an isolated Cl adatom on the bare ZrN(100) surface was studied in r²SCAN+rVV10 (remark: the program warned about an electronic state), where its shortest adatom–Zr bond length at the saddle point of the hop with the lowest activation energy equals 2.81 Å, its height above the topmost atom of the clean surface at the saddle point of the lowest-barrier hop equals 2.30 Å, its q_Bader(TS), lowest-barrier hop equals -0.79 e and its magnitude of the adatom's Hirshfeld spin moment at the transition state of the lowest-barrier hop equals 0.00 μB.